Calculated properties

Si2Te3, sheet by DFT-r2SCAN => work function 4.7 eV
iridium boride (IrB) [Cmcm], (1 0 0) surface, 8.1 Å thick film by DFT-r2SCAN => work function 5.0 eV